First-principles data

Crystal & Symmetry & System & Functional & Result \\
\hline
Ge$_6$Si & C2/m, no. 12 & (100) face, 16.3 Å film, hydrogen-capped & GGA-PBE & surface energy referenced to the bulk and molecular H$_2$ 0.404 J/m2 \\
NbWSe$_4$ & Cm, no. 8 & isolated sheet, 2 layers & DFT-LDA & electronic DOS in a window of about ±0.2 eV centered on the Fermi energy 0.556 states/eV per atom \\
Ir$_2$PtPdSi$_4$ & Pm, no. 6 & neutral antisite Pt on the Pd sublattice (Pt$_\text{Pd}$), 32-atom cell & GGA-PBEsol & average nearest-neighbor outward relaxation at the defect site 0.007 Å; largest displacement magnitude among host-lattice atoms 0.026 Å \\
Sc$_2$CO & R$\bar{3}$m, no. 166 & neutral O vacancy defect (Vac$_\text{O}$), 28-atom cell & r²SCAN & average nearest-neighbor outward relaxation at the defect site 0.054 Å; largest displacement magnitude among host-lattice atoms 0.061 Å \\